DFT results

At the rev-vdW-DF2 level, selenium dioxide (SeO₂) (P2₁2₁2₁, #19) (+2.4% shear, axes [100] and [001]) shows an electron effective mass m* of 0.85 m0.
At the optB86b-vdW level, In1 O4 Sc1 Zn1 (R3m, #160) (+2% biaxial strain parallel to (0001)) shows an electron effective mass m* of 0.25 m0.
According to HSE06 hybrid DFT, Ag1 F6 Ru1 (R-3, #148) (-1.2% axial strain in the [0001] direction) (remark: doubtful) has an electron effective mass m* of 4.17 m0.
At the r2SCAN meta-GGA level, germanium carbide (GeC) (P3m1, #156) (under 2 GPa pressure) shows an electron effective mass m* of 0.45 m0.